Computed values

TaCoNiPt intermetallic (Pmmm, orthorhombic) / DFT-r2SCAN / elastic stiffness C11: 335 GPa / elastic stiffness C12: 179 GPa / elastic stiffness C13: 181 GPa / elastic stiffness C22: 344 GPa / elastic stiffness C23: 185 GPa / elastic stiffness C33: 415 GPa
FePd4Au3 (P4/mmm) / DFT-r2SCAN / elastic stiffness C11: 210 GPa / elastic stiffness C12: 135 GPa / elastic stiffness C13: 162 GPa / elastic stiffness C33: 207 GPa / elastic stiffness C44: 77.2 GPa / elastic stiffness C66: 47.0 GPa
C9H8O (P2_1/c, monoclinic) / r2SCAN+rVV10 / elastic stiffness C44: 0.4 GPa / elastic stiffness C55: 8.9 GPa / elastic stiffness C66: 3.1 GPa / elastic stiffness C15: 2.6 GPa / elastic stiffness C25: -1.3 GPa / elastic stiffness C35: 10.8 GPa
Sr3ScZn4 (P4/mmm) / DFT-r2SCAN / elastic stiffness C11: 57.6 GPa / elastic stiffness C12: 28.1 GPa / elastic stiffness C13: 22.3 GPa / elastic stiffness C33: 67.9 GPa / elastic stiffness C44: 25.3 GPa / elastic stiffness C66: 32.4 GPa
iron nickel phosphide Fe3NiP4 (Pm, monoclinic) / DFT-r2SCAN / elastic stiffness C11: 327 GPa / elastic stiffness C12: 85.0 GPa / elastic stiffness C13: 88.5 GPa / elastic stiffness C22: 271 GPa / elastic stiffness C23: 98.2 GPa / elastic stiffness C33: 324 GPa
barium pyrovanadate (P-1, triclinic) / DFT-r2SCAN / elastic stiffness C11: 87.3 GPa / elastic stiffness C12: 11.9 GPa / elastic stiffness C13: 31.3 GPa / elastic stiffness C22: 87.8 GPa / elastic stiffness C23: 31.8 GPa / elastic stiffness C33: 123 GPa
barium gallium germanide Ba8Ga2Ge (C2/m, monoclinic) / DFT-r2SCAN / elastic stiffness C11: 22.6 GPa / elastic stiffness C12: 10.2 GPa / elastic stiffness C13: 8.9 GPa / elastic stiffness C22: 30.4 GPa / elastic stiffness C23: 9.3 GPa / elastic stiffness C33: 25.9 GPa
BaPb2IF5 (P4/nmm, tetragonal) / DFT-r2SCAN / elastic stiffness C11: 63.7 GPa / elastic stiffness C12: 35.7 GPa / elastic stiffness C13: 29.5 GPa / elastic stiffness C33: 45.7 GPa / elastic stiffness C44: 13.7 GPa / elastic stiffness C66: 34.2 GPa
SrMgRhZn2 intermetallic (P4/mmm, tetragonal) / DFT-r2SCAN / elastic stiffness C11: 155 GPa / elastic stiffness C12: 21.1 GPa / elastic stiffness C13: 17.7 GPa / elastic stiffness C33: 136 GPa / elastic stiffness C44: 2.8 GPa / elastic stiffness C66: 12.0 GPa
La2Mg6Ag intermetallic (C2/m, monoclinic) / DFT-r2SCAN / elastic stiffness C11: 78.9 GPa / elastic stiffness C12: 17.3 GPa / elastic stiffness C13: 21.5 GPa / elastic stiffness C22: 78.9 GPa / elastic stiffness C23: 29.0 GPa / elastic stiffness C33: 72.4 GPa
tantalum selenide Ta2Se3 (C2/m, monoclinic) / DFT-r2SCAN / elastic stiffness C11: 85.6 GPa / elastic stiffness C12: 48.0 GPa / elastic stiffness C13: 40.1 GPa / elastic stiffness C22: 170 GPa / elastic stiffness C23: 62.7 GPa / elastic stiffness C33: 139 GPa
NbRh7 intermetallic (Fm-3m, cubic) / DFT-r2SCAN / elastic stiffness C11: 423 GPa / elastic stiffness C12: 201 GPa / elastic stiffness C44: 191 GPa